{"formula": "AgC₄N₃", "sg": "No. 46", "case": "at 4 GPa", "xc": "rev-vdW-DF2", "longest N–X distance (X = first-shell neighbor) [Å]": 1.170, "ΔV/V0 [%]": -13.11}
{"formula": "C₆H₈N₂O₃", "sg": "No. 15", "case": "at 3 GPa", "xc": "r2SCAN+D3(BJ)", "longest N–X distance (X = first-shell neighbor) [Å]": 1.338, "ΔV/V0 [%]": -12.24}
{"formula": "C₆H₆BrN", "sg": "No. 11", "case": "at 6 GPa", "xc": "r2SCAN+D3(BJ)", "longest N–X distance (X = first-shell neighbor) [Å]": 1.329, "ΔV/V0 [%]": -21.63}
{"formula": "SrCaFeN₂ (strontium calcium iron nitride)", "sg": "No. 12", "case": "-2.25% uniaxial strain along [100]", "xc": "HSE06", "longest N–X distance (X = first-shell neighbor) [Å]": 1.959, "average lateral strain [%]": 0.343}
{"formula": "C26H18N4Ni", "sg": "Cmc21", "case": "at 4 GPa", "xc": "r2SCAN+rVV10", "longest N–X distance (X = first-shell neighbor) [Å]": 1.392, "ΔV/V0 [%]": -14.04}
{"formula": "C₄H₅NO₄S", "sg": "No. 2", "xc": "HSE06+D3", "longest N–X distance (X = first-shell neighbor) [Å]": 1.047}
{"formula": "Sr₃N₂ (strontium nitride)", "sg": "No. 12", "case": "+1.5% uniaxial strain along [100]", "xc": "r2SCAN", "longest N–X distance (X = first-shell neighbor) [Å]": 2.971, "average lateral strain [%]": -0.570}
{"formula": "Mn2N", "sg": "Pnnm", "xc": "r2SCAN", "longest N–X distance (X = first-shell neighbor) [Å]": 1.976}
{"formula": "CH3SiNO", "sg": "Pnma", "case": "at 6 GPa", "xc": "r2SCAN+D3(BJ)", "longest N–X distance (X = first-shell neighbor) [Å]": 1.188, "ΔV/V0 [%]": -23.03}
{"formula": "C9H8ClNO3", "sg": "P-1", "case": "at 1.5 GPa", "xc": "HSE06+D3", "longest N–X distance (X = first-shell neighbor) [Å]": 1.372, "ΔV/V0 [%]": -9.409}
{"formula": "KCNS", "sg": "Pbcm", "xc": "PBEsol", "longest N–X distance (X = first-shell neighbor) [Å]": 1.193}
{"formula": "Ca₄N₂Se", "sg": "No. 63", "case": "at 15 GPa", "xc": "HSE06", "longest N–X distance (X = first-shell neighbor) [Å]": 2.486, "ΔV/V0 [%]": -14.85}
{"formula": "C₂₈H₁₂F₄N₄O₂S₂", "sg": "No. 2", "case": "at 2 GPa", "xc": "r2SCAN+D3(BJ)", "longest N–X distance (X = first-shell neighbor) [Å]": 1.157, "ΔV/V0 [%]": -9.822}
{"formula": "thiourea (CH₄N₂S)", "sg": "No. 62", "case": "at 4.5 GPa", "xc": "r2SCAN+D3(BJ)", "longest N–X distance (X = first-shell neighbor) [Å]": 1.020, "ΔV/V0 [%]": -18.06}
{"formula": "HfZrN2", "sg": "C2/m", "case": "-1% biaxial strain in the (001) plane", "xc": "r2SCAN", "longest N–X distance (X = first-shell neighbor) [Å]": 2.330, "(001) out-of-plane strain [%]": 0.786}
{"formula": "C₁₀H₄N₂S₂", "sg": "No. 2", "case": "-0.5% biaxial strain in the (010) plane", "xc": "HSE06+D3", "longest N–X distance (X = first-shell neighbor) [Å]": 1.158}